Q: What does binary-encounter-Bethe (BEB) theory on Hartree-Fock orbitals with an ωB97M-V threshold give for gaseous BCl2(OSiH3) (name: dichloro(siloxy)borane) (remark: not checked against measurements)?
A: The Maxwellian electron-impact ionization rate coefficient at T_e = 2 eV is 1.4e-16 m³/s, the Maxwellian electron-impact ionization rate coefficient at T_e = 3 eV is 1.6e-15 m³/s, the Maxwellian electron-impact ionization rate coefficient at T_e = 5 eV is 1.3e-14 m³/s and the Maxwellian electron-impact ionization rate coefficient at T_e = 10 eV is 7.8e-14 m³/s.

Q: What does binary-encounter-Bethe (BEB) theory on Hartree-Fock orbitals with an ωB97M-V threshold give for gaseous Hf(O)H2 (name: dihydridooxohafnium) (remark: not checked against measurements; Hartree-Fock's electronic state may differ from DFT's)?
A: The Maxwellian electron-impact ionization rate coefficient at T_e = 2 eV is 1.9e-16 m³/s, the Maxwellian electron-impact ionization rate coefficient at T_e = 3 eV is 1.7e-15 m³/s, the Maxwellian electron-impact ionization rate coefficient at T_e = 5 eV is 1.1e-14 m³/s and the Maxwellian electron-impact ionization rate coefficient at T_e = 10 eV is 5.3e-14 m³/s.

Q: What does binary-encounter-Bethe (BEB) theory on Hartree-Fock orbitals with an ωB97M-V threshold give for gaseous Rh(cod) (name: (1,5-cyclooctadiene)rhodium) (remark: not checked against measurements; Hartree-Fock's electronic state may differ from DFT's)?
A: The Maxwellian electron-impact ionization rate coefficient at T_e = 2 eV is 1.6e-15 m³/s, the Maxwellian electron-impact ionization rate coefficient at T_e = 3 eV is 8.6e-15 m³/s, the Maxwellian electron-impact ionization rate coefficient at T_e = 5 eV is 4.3e-14 m³/s and the Maxwellian electron-impact ionization rate coefficient at T_e = 10 eV is 2e-13 m³/s.

Task: estimate the binary-encounter-Bethe (BEB) theory on Hartree-Fock orbitals with an ωB97M-V threshold result for gaseous SiH3(dmae) (name: (2-dimethylaminoethoxy)silane) (remark: not checked against measurements).
Answer: Maxwellian electron-impact ionization rate coefficient at T_e = 2 eV 3.7e-16 m³/s, Maxwellian electron-impact ionization rate coefficient at T_e = 3 eV 2.9e-15 m³/s, Maxwellian electron-impact ionization rate coefficient at T_e = 5 eV 2e-14 m³/s and Maxwellian electron-impact ionization rate coefficient at T_e = 10 eV 1.1e-13 m³/s

Q: What does binary-encounter-Bethe (BEB) theory on Hartree-Fock orbitals with an ωB97M-V threshold give for gaseous PH(iPr) (name: hydrido(isopropyl)phosphorus) (remark: not checked against measurements)?
A: The Maxwellian electron-impact ionization rate coefficient at T_e = 2 eV is 4e-16 m³/s, the Maxwellian electron-impact ionization rate coefficient at T_e = 3 eV is 2.9e-15 m³/s, the Maxwellian electron-impact ionization rate coefficient at T_e = 5 eV is 1.7e-14 m³/s and the Maxwellian electron-impact ionization rate coefficient at T_e = 10 eV is 8.7e-14 m³/s.

Q: What does binary-encounter-Bethe (BEB) theory on Hartree-Fock orbitals with an ωB97M-V threshold give for gaseous Zr(SiMe3)Cl3 (name: trichloro(trimethylsilyl)zirconium) (remark: not checked against measurements; Hartree-Fock's electronic state may differ from DFT's)?
A: The Maxwellian electron-impact ionization rate coefficient at T_e = 2 eV is 5.8e-16 m³/s, the Maxwellian electron-impact ionization rate coefficient at T_e = 3 eV is 4.7e-15 m³/s, the Maxwellian electron-impact ionization rate coefficient at T_e = 5 eV is 3.2e-14 m³/s and the Maxwellian electron-impact ionization rate coefficient at T_e = 10 eV is 1.7e-13 m³/s.

Q: What does binary-encounter-Bethe (BEB) theory on Hartree-Fock orbitals with an ωB97M-V threshold give for gaseous CrH2 (name: chromium dihydride) (remark: not checked against measurements; its ionization threshold is unsure; Hartree-Fock's electronic state may differ from DFT's)?
A: The Maxwellian electron-impact ionization rate coefficient at T_e = 2 eV is 4e-16 m³/s, the Maxwellian electron-impact ionization rate coefficient at T_e = 3 eV is 2.5e-15 m³/s, the Maxwellian electron-impact ionization rate coefficient at T_e = 5 eV is 1.2e-14 m³/s and the Maxwellian electron-impact ionization rate coefficient at T_e = 10 eV is 5e-14 m³/s.

Task: estimate the binary-encounter-Bethe (BEB) theory on Hartree-Fock orbitals with an ωB97M-V threshold result for gaseous SiH(OMe)2 (name: hydridodimethoxosilicon) (remark: not checked against measurements).
Answer: Maxwellian electron-impact ionization rate coefficient at T_e = 2 eV 4.1e-16 m³/s, Maxwellian electron-impact ionization rate coefficient at T_e = 3 eV 2.5e-15 m³/s, Maxwellian electron-impact ionization rate coefficient at T_e = 5 eV 1.4e-14 m³/s and Maxwellian electron-impact ionization rate coefficient at T_e = 10 eV 7.4e-14 m³/s

Q: What does binary-encounter-Bethe (BEB) theory on Hartree-Fock orbitals with an ωB97M-V threshold give for gaseous RhCl(NH2) (name: amidochlororhodium) (remark: not checked against measurements; Hartree-Fock's electronic state may differ from DFT's; a ground state's spin is unsure)?
A: The Maxwellian electron-impact ionization rate coefficient at T_e = 2 eV is 3.5e-16 m³/s, the Maxwellian electron-impact ionization rate coefficient at T_e = 3 eV is 2.7e-15 m³/s, the Maxwellian electron-impact ionization rate coefficient at T_e = 5 eV is 1.6e-14 m³/s and the Maxwellian electron-impact ionization rate coefficient at T_e = 10 eV is 8e-14 m³/s.

Task: estimate the binary-encounter-Bethe (BEB) theory on Hartree-Fock orbitals with an ωB97M-V threshold result for gaseous InBr3(NCMe) (name: (acetonitrile)tribromoindium) (remark: not checked against measurements).
Answer: Maxwellian electron-impact ionization rate coefficient at T_e = 2 eV 8e-16 m³/s, Maxwellian electron-impact ionization rate coefficient at T_e = 3 eV 6.1e-15 m³/s, Maxwellian electron-impact ionization rate coefficient at T_e = 5 eV 3.7e-14 m³/s and Maxwellian electron-impact ionization rate coefficient at T_e = 10 eV 1.7e-13 m³/s

Q: What does binary-encounter-Bethe (BEB) theory on Hartree-Fock orbitals with an ωB97M-V threshold give for gaseous TaF2(NH2) (name: amidodifluorotantalum) (remark: not checked against measurements; Hartree-Fock's electronic state may differ from DFT's)?
A: The Maxwellian electron-impact ionization rate coefficient at T_e = 2 eV is 8.2e-16 m³/s, the Maxwellian electron-impact ionization rate coefficient at T_e = 3 eV is 3.9e-15 m³/s, the Maxwellian electron-impact ionization rate coefficient at T_e = 5 eV is 1.7e-14 m³/s and the Maxwellian electron-impact ionization rate coefficient at T_e = 10 eV is 6.7e-14 m³/s.

Task: estimate the binary-encounter-Bethe (BEB) theory on Hartree-Fock orbitals with an ωB97M-V threshold result for gaseous GaH3(OMe2) (name: (dimethyl ether)trihydridogallium) (remark: not checked against measurements).
Answer: Maxwellian electron-impact ionization rate coefficient at T_e = 2 eV 3e-16 m³/s, Maxwellian electron-impact ionization rate coefficient at T_e = 3 eV 2.4e-15 m³/s, Maxwellian electron-impact ionization rate coefficient at T_e = 5 eV 1.5e-14 m³/s and Maxwellian electron-impact ionization rate coefficient at T_e = 10 eV 7.7e-14 m³/s